1. Bi2InTe3SeCl (Cm): GGA-PBEsol mean atomic volume 30.2 Å³/atom
2. tetragonal Y$_{3}$Sc$_{2}$InN$_{6}$ (#123): GGA-PBEsol computed E$_{g}$^dir 0.161 eV
3. tetragonal LuPd$_{2}$Ag (#123): GGA-PBEsol (remark: without LO-TO splitting) top zone-centre optical mode 180 cm-1
4. monoclinic CuWSe$_{4}$ (#13): r²SCAN softest optical mode frequency at q = 0 (negative if unstable) 43.36 cm-1